Simulation summary

* orthorhombic Nb₅Cr (space group Cmmm): PET-OMat-S (machine-learned potential) Voigt–Reuss–Hill shear modulus 23.54 GPa, VRH Young's modulus 67.65 GPa, Poisson's ratio (Voigt–Reuss–Hill average) 0.437, polycrystalline longitudinal sound velocity 5.038 km/s, vt (polycrystal) 1.685 km/s, θD from elastic constants 220.9 K
* orthorhombic NbMo₄Si (space group Amm2): PET-OMat-S (machine-learned potential) (remark: without LO-TO splitting) highest optical phonon frequency at Γ 281 cm⁻¹